MnBe2N2 (P-3m1) was studied in r²SCAN, where its elastic shear modulus equals 115 GPa and its E equals 290 GPa.
K3B6O10Br (R3m) was studied in r²SCAN, where its elastic shear modulus equals 37 GPa and its E equals 92 GPa.
Within r²SCAN, NiV (P4/mmm) is found to have an elastic shear modulus of 92 GPa and an E of 242 GPa.
RhIn2 (Fddd) was studied in r²SCAN, where its elastic shear modulus equals 33 GPa and its E equals 90 GPa.